## AlB2-type HfB2
vdW-DF-cx results
c33: 462 GPa
c44: 269 GPa
c66: 269 GPa